HfZrO4 (Pc), Si on Hf's site next to Ta on Hf's site, polar orthorhombic phase, Hf and Zr in alternate (001) planes, charge +1, C1 symmetry by r2SCAN meta-GGA => mean separation of the defect's silicon atom from 4 neighbouring oxygen atoms 1.670 Å, net spin magnetic moment 0 μB
alpha-quartz GeO2 (P3121), Al on Ge's site next to Si on Ge's site, charge -1, C1 symmetry by r2SCAN meta-GGA => mean separation of the defect's silicon atom from 4 neighbouring oxygen atoms 1.627 Å, mean separation of the defect's aluminum atom from 4 neighbouring oxygen atoms 1.749 Å, net spin magnetic moment 0 μB